{"compound": "GaCo", "space_group": "P2_13", "method": "DFT (PBEsol)", "remark": "the magnetic order is undecided", "largest atom-resolved magnetic moment [μ_B]": 0.38, "magnetization [T]": 0.17, "abs(P(EF)) [%]": 19, "ferromagnetic stabilization energy relative to the lowest competing magnetic order [meV per magnetic atom]": 0.0}
{"compound": "Mo5MnY18O36", "space_group": "P-1", "method": "r²SCAN+U", "remark": "the magnetic order is undecided", "largest atom-resolved magnetic moment [μ_B]": 3.40, "magnetization [T]": 0.10, "ferromagnetic stabilization energy relative to the lowest competing magnetic order [meV per magnetic atom]": 0.0}
{"compound": "Ag6BiO11C", "space_group": "R3m", "method": "r²SCAN+rVV10", "remark": "the magnetic order is undecided", "largest atom-resolved magnetic moment [μ_B]": 0.20, "magnetization [T]": 0.06, "abs(P(EF)) [%]": 0.00, "ferromagnetic stabilization energy relative to the lowest competing magnetic order [meV per magnetic atom]": 0.0}
{"compound": "Ga2Fe3", "space_group": "C2/m", "method": "r2SCAN meta-GGA", "largest atom-resolved magnetic moment [μ_B]": 2.49, "magnetization [T]": 1.14, "abs(P(EF)) [%]": 17, "ferromagnetic stabilization energy relative to the lowest competing magnetic order [meV per magnetic atom]": 17}